{"formula": "BaMgZr2O6", "sg": "I-42m, No. 121", "xc": "HSE06", "remark": "doubtful: the cell and its end members may not have kept one structure", "enthalpy of mixing ΔH_mix from the I4/mcm end members BaZrO3 and MgZrO3 [meV atom⁻¹]": -6.960}